First-principles data

amorphous Al2O3 with 7.2 OH per nm², reaction O-[C4H12NSi]* + MoO2Br2 → O-MoOBr2(O[C4H12NSi])* at a full inhibitor layer of bis(dimethylamino)dimethylsilane (bound by SiMe2(NMe2)2 + H* → SiC4H12N* + C2H7N; 1.8 per nm²), 1.11 nm² cell by optB88-vdW//r2SCAN+rVV10 (remark: not checked against measurements; from a constrained structure, not a true saddle; one patch of a glass that a learned potential made; the slab has a lower form) -> ΔE_TS (vs. separated reactants) 1.05 eV, E_TS − E_IS, with the adsorbed state as initial state (IS) 2.30 eV
amorphous HfO2 with 6.7 OH per nm², reaction [C2H5O]* + HfCp(NMe2)3 → NMe2* + [C2H5O]Hf(C5H5)(NMe2)2 (HfCp(NMe2)3 = (cyclopentadienyl)tris(dimethylamido)hafnium) at a full inhibitor layer of ethanol (bound by EtOH + OH* → C2H5O* + H2O; 5.9 per nm²), 1.19 nm² cell by optB88-vdW//r2SCAN+rVV10 (remark: not checked against measurements; a higher saddle may lie on the way; from a constrained structure, not a true saddle; one patch of a glass that a learned potential made; the constraint may raise the top) -> ΔE_TS (vs. separated reactants) 2.17 eV, E_TS − E_IS, with the adsorbed state as initial state (IS) 3.23 eV
isolated system of one neutral selenium atom and one neutral tin atom, sign convention: + for a positive Sn end, state: lowest found by scalar-relativistic r2SCAN -> μ at 2.2 Å separation 2.27 D
InGaZnO4 (space group P2/m), Se on O's site, with its cations ordered, on the O site with 1 Ga + 3 In neighbours at a mean 2.15 Å, net spin 0 μB at charge +6 and 1 μB at charge +5, in a metastable form at charge +6 by DD-r2SCAN (remark: it has rearranged away from the named sites; the same atoms are lower as another defect; a lower electronic state was found; one charge is never the lowest (negative U); an unsure charge correction; one vibration describes it poorly; such values missed their lab check) -> S_HR in charge state +6, from the geometry of charge state +5 59, effective mode energy in charge state +6, one-dimensional +6/+5 configuration coordinate 46 meV, effective mode energy in charge state +5, one-dimensional +6/+5 configuration coordinate 25 meV